DFT results

Formula, Space group, Method, Lowest optical phonon at Γ (negative if imaginary) by r2SCAN [cm⁻¹], Highest phonon at Γ without the LO shift by r2SCAN [cm⁻¹], Lowest phonon among the waves that double the cell (negative if imaginary) by r2SCAN [cm⁻¹], "Most imaginary phonon (negative, or 0 if there is none) by r2SCAN [cm⁻¹]", Top of the phonon spectrum by r2SCAN [cm⁻¹], Mean phonon frequency by r2SCAN [cm⁻¹]
TiVN, P4/nmm, "r2SCAN, harmonic", 196, 633, 112, 0, 647, 361